DFT results

CoRuSi [P4/nmm], 99Ru Mössbauer spectrum | r2SCAN | δ(Ru) relative to metallic Ru: -0.49 mm/s | eQV_zz(Ru): -0.74 mm/s | V_zz(Ru): -9.53 ×10²¹ V/m² | EFG asymmetry (Ru): 0.00
RuPt2 [Cmcm, no. 63], 99Ru Mössbauer spectrum | r2SCAN | δ(Ru) relative to metallic Ru: -0.33 mm/s | eQV_zz(Ru): -0.10 mm/s | V_zz(Ru): -1.23 ×10²¹ V/m² | EFG asymmetry (Ru): 0.71
TlRu2O8 [C2/m, no. 12], 99Ru Mössbauer spectrum | r2SCAN | δ(Ru) relative to metallic Ru: 0.89 mm/s | eQV_zz(Ru): -0.21 mm/s | V_zz(Ru): -2.77 ×10²¹ V/m² | EFG asymmetry (Ru): 0.66
Mg3RuPd2Sn3 [P-62m], 99Ru Mössbauer spectrum | r2SCAN | δ(Ru) relative to metallic Ru: -0.57 mm/s | eQV_zz(Ru): 0.83 mm/s | V_zz(Ru): 10.7 ×10²¹ V/m² | EFG asymmetry (Ru): 0.00
MnRuPt6 [C2/m, no. 12], 99Ru Mössbauer spectrum | r2SCAN | δ(Ru) relative to metallic Ru: -0.40 mm/s | eQV_zz(Ru): 0.16 mm/s | V_zz(Ru): 2.04 ×10²¹ V/m² | EFG asymmetry (Ru): 0.72
Y4RuZn3 [P4/mmm, no. 123], 99Ru Mössbauer spectrum | r2SCAN | δ(Ru) relative to metallic Ru: -0.11 mm/s | eQV_zz(Ru): 0.28 mm/s | V_zz(Ru): 3.55 ×10²¹ V/m² | EFG asymmetry (Ru): 0.00
ThRu3B2 [P6/mmm, no. 191], 99Ru Mössbauer spectrum | r2SCAN | δ(Ru) relative to metallic Ru: -0.19 mm/s | eQV_zz(Ru): -0.57 mm/s | V_zz(Ru): -7.36 ×10²¹ V/m² | EFG asymmetry (Ru): 0.22
Ti6RuBi2 [P-62m, no. 189], 99Ru Mössbauer spectrum | r2SCAN | δ(Ru) relative to metallic Ru: 0.41 mm/s | eQV_zz(Ru): 1.23 mm/s | V_zz(Ru): 15.8 ×10²¹ V/m² | EFG asymmetry (Ru): 0.01